(NH4)2C2O4·H2O [P21212]
functional: DFT-r2SCAN
calculated density: 1.54 g/cm3
formation energy with respect to competing phases: 27 meV per atom
cohesive energy: 4.12 eV per atom

Pd₃Sn₂Ge [No. 14]
functional: DFT-r2SCAN
calculated density: 9.49 g/cm3
formation energy with respect to competing phases: 4 meV per atom
cohesive energy: 4.25 eV per atom
DOS at E_F: 0.26 per eV per atom